DFT results

| crystal | space group | system | theory | result |
|---|---|---|---|---|
| BNbO$_{4}$ | F-43m | (1 1 0) face, 8.1 Å thick film | r²SCAN | CBM depth below vacuum 5.15 eV |
| PbTi2SnO6 | Amm2 | Zr substituting for Ti, 1 in 8 | HSE | calculated largest energy gap near the Fermi level 2.693 eV; calculated energy separation between the highest filled and lowest empty states 2.693 eV |